DFT results

At the hybrid DFT (HSE06) level, the W_Hf–Mg_Hf complex in baddeleyite-type HfO2 (remark: the host may rearrange around Mg_Hf–W_Hf(+2)) shows a metastable transition level above valence band (+2/+1) of 1.12 eV and a metastable transition level below conduction band (+2/+1) of 4.57 eV.